{"compound": "Cr on CdS(10-10)", "method": "DFT (r2SCAN)", "interface energy [J/m²]": 1.07}
{"compound": "Zr5Ge3 on Si(001)", "method": "DFT (r2SCAN)", "interface energy [J/m²]": 0.444}
{"compound": "Ru/Si (001)", "method": "DFT (r2SCAN)", "interface energy [J/m²]": -0.498}
{"compound": "interface between gold and tungsten", "method": "DFT (r2SCAN)", "interface energy [J/m²]": 1.27, "work of separation [J/m²]": 3.15}